DFT results

crystal, symmetry, system, theory, remark, result
W-Mn-Rh compound WMnRh6, P4/mmm, -, PBEsol, -, net moment 0.41 μB/atom
magnesium tantalum manganese nitride (Mg4Ta3MnN8), R-3m, "neutral vacant Mg site (Va_Mg) (site 2 of 2), supercell of 32 atoms", r2SCAN, -, density of states within about 0.4 eV of the Fermi level 0.178 states/eV per atom; spin polarisation near the Fermi level 39.94 %; net spin moment of the cell 9.124 μB; largest spin moment on one atom 3.949 μB
ZrZn3, P63/mmc, -, r2SCAN, -, calculated band gap 0.00 eV
Mn4Ag3AuCu4Al4, P-43m, -, PBEsol, -, volume 14.1 Å³/atom
Ca-Mg-Al compound Ca3Mg2Al, P4/mmm, -, PET-MAD-S 1.6 (machine-learned potential), -, shear modulus (Hill average) 17.60 GPa; Young's modulus (Hill average) 43.81 GPa; elastic constant C11 39.58 GPa; elastic constant C12 20.55 GPa; elastic constant C13 25.14 GPa; elastic constant C33 36.52 GPa
YCu6Ge2, P4/mmm, "neutral Y vacancy, 36-atom cell", TASK, -, density of states within about 0.4 eV of the Fermi level 0.286 states/eV per atom
TaNb7As3P5, C2, "neutral vacant Nb site (Va_Nb) (site 1 of 4), 32-atom host supercell, chemical potentials taken from the elemental phases", HSE06, doubtful: it includes the strain energy of another functional's geometry, defect formation energy 4.84 eV
Ag8Al, I4/mmm, "(100) surface, 4.3 Å film", HSE06, doubtful, work function 4.07 eV
Sb2SnTe3Se2, P1, -, r2SCAN, doubtful: it includes the strain energy of another functional's geometry, energy of mixing from Sb2SnSe5 and Sb2SnTe5 in the P1 structure -9.183 meV/atom
SrSn2As2, R-3m, "(11-20) surface, 6.3 Å film", r2SCAN, -, electron affinity 3.13 eV
potassium chloride (KCl2), C2/m, "(010) slab, 10.8 Å thick film", HSE06, -, ionization energy 6.47 eV
SC16 GaAs, Pa-3, -, HSE06, -, calculated gap between filled and empty levels 0.104 eV
Ag2In2SSe3, C2, -, TM, doubtful: this method may have relaxed the cell to another structure than the given one, energy of formation -0.35 eV/atom
mercury zinc sulfide (Hg2ZnS3), Cmc2_1, "(100) slab, 18.1 Å thick film", PBEsol+SOC, -, calculated smallest direct gap 0.718 eV
HfNAt, -, "substitutional P impurity at the N site (P_N) in a sheet, 1-in-8 replacement", r2SCAN, doubtful, ionization energy 5.22 eV
La6IrP2Se3, P-1, "neutral H interstitial (H_i), 36-atom host supercell, chemical potentials taken from the elemental phases", vdW-DF-cx, doubtful: it includes the strain energy of another functional's geometry, defect formation energy -0.56 eV
V-Ni compound V8Ni, I4/mmm, "(100) slab, 8.7 Å thick film", HSE06, -, calculated band gap 0.00 eV
Y-Hf-Ir compound Y2Hf2Ir3, R-3m, "(10-11) slab, 11.7 Å thick film", LDA, -, work function 2.90 eV
calcium ruthenium arsenide (CaRu2As2), I4/mmm, "substitutional Sn impurity at the As site (Sn_As), 1-in-10 replacement", r2SCAN, -, density of states within about 0.4 eV of the Fermi level 0.341 states/eV per atom
Cd4ZnS4Se, R3m, -, PET-MAD-S 1.6 (machine-learned potential), -, shear modulus (Hill average) 17.10 GPa; Young's modulus (Hill average) 46.84 GPa; elastic constant C11 87.61 GPa; elastic constant C12 46.93 GPa; elastic constant C13 43.13 GPa; elastic constant C33 98.12 GPa
Sr-Pd-In-Sn compound Sr2PdIn2Sn4, I4/mmm, "neutral In-on-Sn antisite (In_Sn), supercell of 36 atoms", r2SCAN+rVV10, -, density of states within about 0.4 eV of the Fermi level 0.451 states/eV per atom
Ag2Se3STa2O14, Pm, -, r2SCAN+D3(BJ), doubtful, hole mass (harmonic mean over directions) 4.669 m_e
yttrium scandium aluminum nitride (YScAl2N4), R3m, "substitutional Sr impurity at the Y site (Sr_Y), 1-in-4 replacement", r2SCAN, -, substitution energy 4.12 eV
rubidium palladium oxide (Rb2PdO2), Immm, -, PBEsol, -, lowest optical phonon at the zone centre (negative if imaginary) 64.65 cm⁻¹
Ti-Ru-Ir-Al compound TiRuIrAl, F-43m, "(110) slab, 10.7 Å thick film", PBEsol, -, work function 4.62 eV
barium cadmium antimonide (Ba2Cd2Sb3), C2/m, "substitutional In impurity at the Cd site (In_Cd) (site 1 of 2), 1-in-8 replacement", PBEsol, doubtful: it relaxed to a cell whose proportions differ from the given one's by over 8%, density of states within about 0.4 eV of the Fermi level 0.223 states/eV per atom
hafnium niobium silicide (HfNb2Si2), P4/mbm, -, HSE06, -, calculated band gap 0.00 eV
Sb4STe5, Pm, "substitutional Br impurity at the Te site (Br_Te) (site 2 of 5), 1-in-20 replacement", r2SCAN+D3(BJ), doubtful, substitution energy -0.49 eV
Ge11Si5, P1, "C substituting for Ge (site 1 of 11), 1 in 44", DD-PBE0, -, calculated widest gap near the Fermi level 0.729 eV; calculated gap between filled and empty levels 0.729 eV
γ-TiAl, P4/mmm, -, AM05, -, density of states within about 0.4 eV of the Fermi level 0.903 states/eV per atom
Sc4RuIr3, I4/mmm, "Nb substituting for Sc, 1 in 16", PET-MAD-S 1.6 (machine-learned potential), -, substitution energy 0.63 eV
AgZnGa, I4mm, -, HISS, -, density of states within about 0.2 eV of the Fermi level 0.206 states/eV per atom; mean Fermi velocity 13.95 10⁵ m/s